Simulation summary

TASK gives MnFe₂Al₄ (R-3m, No. 166) (P = 5 GPa) a net moment of 0.00 μB per atom.

r²SCAN+rVV10 predicts that W₂MoVTe₈ (P3m1, No. 156) ((0001) in-plane biaxial strain of -1.5%) has a net moment of 0.08 μB per atom.

DFT (r2SCAN) predicts that CoNiF₅ (C2/c, No. 15) has a net moment of 0.29 μB per atom.

PBEsol+SOC gives UAgSb2 (P4/nmm) a net moment of 0.51 μB per atom.

DFT (r2SCAN) predicts that Ba₂CaOsO₆ (I4/m, No. 87) (remark: not the ground state) has a net moment of 0.20 μB per atom.

PBEsol+SOC gives Ti2Cu3Ga (Cmmm) a net moment of 0.29 μB per atom.

DFT (PBEsol) gives FePdNi (Imm2, No. 44) a net moment of 1.23 μB per atom.

DFT (PBEsol) predicts that Sr2FeMoO6 (I4/mmm) has a net moment of 0.40 μB per atom. As measured, it has a saturation moment per atom of 0.3 μB (double perovskite, polycrystal, reduced by Fe/Mo antisite disorder).

MS1 gives Ni₈Ge (I4/mmm, No. 139) a net moment of 0.49 μB per atom.

MS-B86bl predicts that Cu₂CrSiSe₄ (I-42m, No. 121) has a net moment of 0.50 μB per atom.

DFT (PBEsol) gives FeIr6Al (P4/mmm) (spins parallel) (remark: doubtful) a net moment of 0.30 μB per atom.

DFT (r2SCAN) predicts that Co3Pt (I4/mmm) (-1.5% uniaxial strain along [001]) has a net moment of 1.52 μB per atom.

DFT (PBEsol) gives Ti₄MnAu₃ (P4/mmm, No. 123) a net moment of 0.10 μB per atom.

MGGAC gives Mn₃GeSn₂ (P6/mmm, No. 191) (AFM, alternating (0001) planes) a net moment of 0.00 μB per atom.

DFT (LDA) predicts that Mn₃IrRhTe₈ (Cm, No. 8) (P = 4 GPa) has a net moment of 0.45 μB per atom.

MS-B86bl gives Co3Pt2PdNi2 (Pmmm) a net moment of 1.08 μB per atom.

DFT (r2SCAN) gives IrAgCu₂Co₄ (P3m1, No. 156) a net moment of 1.05 μB per atom.

DFT (r2SCAN) gives Co4N (Pm-3m) (at 16 GPa) a net moment of 1.32 μB per atom.

hybrid DFT (HSE06) gives Cu3BiO4 (I-42m) a net moment of 0.25 μB per atom.

hybrid DFT (HSE06) predicts that Mn₃Fe₂Pd (P3m1, No. 156) (using the Mn₃Fe₂Ni cell parameters) has a net moment of 3.16 μB per atom.

optB88-vdW predicts that FeAu₇ (Fm-3m, No. 225) has a net moment of 0.38 μB per atom.

WC gives MnFe2Al3 (Cmmm) (at 8 GPa) a net moment of 0.51 μB per atom.

HISS gives Co₃Zn₂B₂ (Cmmm, No. 65) (using the Co₃Al₂B₂ cell parameters) a net moment of 0.55 μB per atom.

DFT (PBEsol) predicts that Cu₄Ni₂SiGeO₁₀ (Cm, No. 8) (remark: doubtful: two programs disagree under PBEsol) has a net moment of 0.23 μB per atom.